First-principles data

With DFT (r2SCAN), we obtain for polar orthorhombic HfO$_2$ (space group 29) with cation-site Al at 6.25% and compensating O vacancies on 1.56% of the O sublattice ((001) film, -3% epitaxial strain, one Hf$_{30}$Al$_2$O$_{63}$ SQS supercell) (remark: not checked against measurements) an a-axis lattice constant of 5.086 Å, a lattice constant b of 4.860 Å and a c-axis lattice parameter of 5.140 Å.
Calculations on wurtzite AlN:O with 6.25% anion-site substitution and 2.08% of cation sites vacant for charge compensation ((0001)-oriented film, -2% biaxial strain, Al$_{47}$N$_{45}$O$_3$ supercell) with DFT (r2SCAN) (remark: not checked against measurements) yield an a-axis lattice constant of 3.046 Å and a c-axis lattice parameter of 5.022 Å.
Calculations on cubic zinc-blende GaN with 4.17% of the cations substituted by Li and 8.33% by Zr (stress-free, Ga$_{42}$Zr$_4$Li$_2$N$_{48}$ SQS supercell, one configuration) with DFT-LDA (remark: not checked against measurements) yield an a-axis lattice constant of 4.500 Å.
Calculations on the layered hexagonal polymorph of AlN with its layers kept planar (fully relaxed cell) with DFT (r2SCAN) yield an a-axis lattice constant of 3.293 Å and a c-axis lattice parameter of 4.139 Å.
Calculations on Ni$_2$HfSi$_2$ (I4/mmm, tetragonal) with DFT (r2SCAN) yield a cell parameter a of 3.723 Å and a c-axis lattice parameter of 9.627 Å.
Calculations on La-substituted Al$_{0.83}$Sc$_{0.17}$N in the zinc blende structure, with a La cation site fraction of 12.5% (stress-free, Al$_{34}$Sc$_8$La$_6$N$_{48}$ SQS supercell, one configuration) with DFT-LDA (remark: not checked against measurements) yield an a-axis lattice constant of 4.553 Å.
Calculations on layered hexagonal (held flat) Al0.75Sc0.25N with Ca on 12.5% of the cation sites and compensating vacancies on 4.17% of the N sites (stress-free, one quasi-random Al30Sc12Ca6N46 cell) with DFT-LDA (remark: not checked against measurements; an electronic state is unsure) yield an a-axis lattice constant of 3.460 Å and a c-axis lattice parameter of 4.273 Å.
Calculations on lanthanum-doped GaN, hexagonal BN-like polymorph with planarity enforced, 33.3% cation-site doping (wz (0001) in-plane lattice, ε$_∥$ = +1%, 1 SQS, Ga$_{32}$La$_{16}$N$_{48}$) with DFT (r2SCAN) (remark: not checked against measurements) yield an a-axis lattice constant of 3.479 Å and a c-axis lattice parameter of 5.883 Å.
With DFT-LDA, we obtain for layered hexagonal (held flat) AlN with Dy on 33.3% of the cation sites (stress-free, one quasi-random Al32Dy16N48 cell) (remark: not checked against measurements) an a-axis lattice constant of 3.501 Å and a c-axis lattice parameter of 4.498 Å.
With DFT (PBEsol), we obtain for Ca/Sn co-substituted wurtzite GaN with cation-site fractions of 8.33% Ca and 8.33% Sn (stress-free, Ga$_{40}$Ca$_4$Sn$_4$N$_{48}$ SQS supercell, one configuration) (remark: not checked against measurements) an a-axis lattice constant of 3.257 Å and a c-axis lattice parameter of 5.267 Å.
Calculations on rock-salt AlN doped with 25 at.% Yb (cation basis) (stress-free, Al$_{36}$Yb$_{12}$N$_{48}$ SQS supercell, one configuration) with DFT (PBEsol) (remark: not checked against measurements) yield an a-axis lattice constant of 4.278 Å.
Calculations on rocksalt GaN co-doped with 8.33% Mg on the cation sublattice and 8.33% O on the anion sublattice (stress-free, Ga$_{44}$Mg$_4$N$_{44}$O$_4$ SQS supercell, one configuration) with DFT (r2SCAN) (remark: not checked against measurements) yield an a-axis lattice constant of 4.225 Å.
Calculations on a periodic (001) heterostructure of rutile-structured TiO$_2$ and GeO$_2$ (layers alternately 2 and 1 cation planes thick, unstressed P21/c cell, parent rutile coordinate system with a ≤ b) with DFT-LDA (remark: not checked against measurements; its symmetry isn't settled) yield an a-axis lattice constant of 4.495 Å, a lattice parameter b of 4.496 Å, a c-axis lattice constant of 2.912 Å and a cell volume per formula unit of 29.43 Å³.
Calculations on wurtzite GaN with B on 12.5% of the cation sites (stress-free, one quasi-random Ga42B6N48 cell) with hybrid DFT (HSE06) (remark: not checked against measurements) yield an a-axis lattice constant of 3.105 Å and a c-axis lattice parameter of 5.057 Å.
With DFT (r2SCAN), we obtain for GaN:Li,Nb (12.5 and 12.5 cat%, respectively), layered hexagonal structure with the layers fixed flat (stress-free, Ga$_{36}$Li$_6$Nb$_6$N$_{48}$ SQS supercell, one configuration) (remark: not checked against measurements) an a-axis lattice constant of 3.351 Å and a c-axis lattice parameter of 4.685 Å.
With DFT (r2SCAN), we obtain for AlN:Mg,Ta (33.3 and 16.7 cat%, respectively), layered hexagonal structure with the layers fixed flat (stress-free, Al$_{24}$Mg$_{16}$Ta$_8$N$_{48}$ SQS supercell, one configuration) (remark: not checked against measurements) an a-axis lattice constant of 3.454 Å and a c-axis lattice parameter of 4.243 Å.
Calculations on wurtzite AlN with La on 16.7% of the cation sites ((0001) film at -3% biaxial strain, one quasi-random Al40La8N48 cell) with r²SCAN+rVV10 (remark: not checked against measurements) yield an a-axis lattice constant of 3.148 Å and a c-axis lattice parameter of 5.297 Å.
Calculations on wurtzite-type Al$_{0.83}$Sc$_{0.17}$N with lanthanum substituted on 4.17% of the cation sites (stress-free, Al$_{38}$Sc$_8$La$_2$N$_{48}$ SQS supercell, one configuration) with DFT (r2SCAN) (remark: not checked against measurements) yield an a-axis lattice constant of 3.216 Å and a c-axis lattice parameter of 5.078 Å.
Calculations on polar orthorhombic Hf$_{0.5}$Zr$_{0.5}$O$_2$ (space group 29) with cation-site Ga at 6.25% and compensating O vacancies on 1.56% of the O sublattice ((111) film, +1% epitaxial strain, one Hf$_{15}$Zr$_{15}$Ga$_2$O$_{63}$ SQS supercell) with r²SCAN+rVV10 (remark: not checked against measurements) yield an a-axis lattice constant of 5.271 Å, a lattice constant b of 5.041 Å and a c-axis lattice parameter of 5.071 Å.
With DFT-LDA, we obtain for cubic zinc-blende AlN with 12.5% of the cations substituted by Mg and 12.5% by Ti (stress-free, Al$_{36}$Mg$_6$Ti$_6$N$_{48}$ SQS supercell, one configuration) (remark: not checked against measurements) an a-axis lattice constant of 4.404 Å.
With DFT (PBEsol), we obtain for scandium-doped GaN, hexagonal BN-like polymorph with planarity enforced, 8.33% cation-site doping (stress-free, Ga$_{44}$Sc$_4$N$_{48}$ SQS supercell, one configuration) an a-axis lattice constant of 3.344 Å and a c-axis lattice parameter of 4.665 Å.
Calculations on TaN (P-6m2) with DFT (r2SCAN) yield a cell parameter a of 2.940 Å and a c-axis lattice parameter of 2.888 Å.
With DFT-LDA, we obtain for SrTiO$_3$ perovskite ((110) film at -3% biaxial strain, space group Imma, pseudocubic axes a ≤ b) (remark: not checked against measurements) an a-axis lattice constant of 3.842 Å, a lattice parameter b of 3.842 Å, a c-axis lattice constant of 3.738 Å, a cell volume per formula unit of 55.08 Å³, a mean octahedron–anion–octahedron bond angle of 166.7 degrees and a largest cell-angle deviation Δθ$_{max}$ from 90° of 3.0 degrees.
Calculations on rutile TiO2 with 2 In for Ti and 2 Ta for Ti in 8 formula units (lowest arrangement found, stress-free, space group Ima2, the ideal rutile cell's axes a ≤ b) with DFT-LDA (remark: not checked against measurements) yield an a-axis lattice constant of 4.672 Å, a lattice parameter b of 4.672 Å, a c-axis lattice constant of 3.041 Å, a cell volume per formula unit of 33.18 Å³ and a largest cell-angle deviation Δθ$_{max}$ from 90° of 1.3 degrees.